Compound  Space group  Case  Theory  Remark  Result
Si  -  defect pair of substitutional Se and substitutional Se (SeSi–SeSi), charge +1, spin 1/2, about D3d symmetry, nucleus: Se with 3 Si at 2.40 Å, part of the defect, 2.4 Å from the atom with the most spin, mean of 2 alike  DD-PBE0 on HSE06 geometries  probably depends on the cell's size; sensitive to the k-mesh; the isotropic part lacks core polarization  isotropic ⁷⁷Se hyperfine coupling a 571 MHz; axial ⁷⁷Se hyperfine coupling b (A∥ = a + 2b) 3.88 MHz
zinc-blende GaAs  F-43m  Se on As's site next to interstitial H, charge +1, spin 1/2, about C3v symmetry, nucleus: As with 4 Ga at 2.44 to 2.45 Å, 8.56 Å from the atom with the most spin, mean of 3 alike  HSE06 hybrid DFT  this charge is never the stable one  quadrupole coupling eQVzz/h of ⁷⁵As -6.63 MHz; field-gradient asymmetry η 0.08; net spin on the atom (in its Voronoi cell) 0.011 electrons; net s spin on the atom (in its PAW sphere) 0.001 electrons; net p spin on the atom (in its PAW sphere) 0.006 electrons
Ni  Fm-3m  free-standing 0.69 nm thick (100) film, 4 atomic layers  r2SCAN on rescaled PBEsol geometries  -  largest atomic magnetic moment 0.81 μB; lowest atomic magnetic moment (negative if opposed to the largest) 0.75 μB; net sum of the atomic magnetic moments (per 4-atom cell) 3.12 μB
zincite (zinc oxide)  -  substitutional Tc impurity at the Zn site, charge +1, spin 2, about Cs symmetry, nucleus: Zn with 4 O at 1.93 to 2.03 Å, 2.99 Å from the atom with the most spin, mean of 2 alike  HSE06 hybrid DFT  -  quadrupole coupling eQVzz/h of ⁶⁷Zn 21.9 MHz; field-gradient asymmetry η 0.19; net spin on the atom (in its Voronoi cell) 0.006 electrons; net s spin on the atom (in its PAW sphere) 0.003 electrons; net p spin on the atom (in its PAW sphere) -0.001 electrons; net d spin on the atom (in its PAW sphere) 0.003 electrons